Crystal, Case, Functional, Surface energy [J/m²]
ψ-Au3In2, "(10-11) slab, terminated by Au over AuIn2", r²SCAN, 0.83